DFT results

DFT-HSE06 gives K2 O8 Rb1 Tb1 V2 (space group No. 164) (remark: 4f levels left out) a calculated band gap of 4.98 eV.
DD-r²SCANH with spin-orbit coupling gives Mg4 S1 Te3 (space group No. 25) a calculated band gap of 3.29 eV.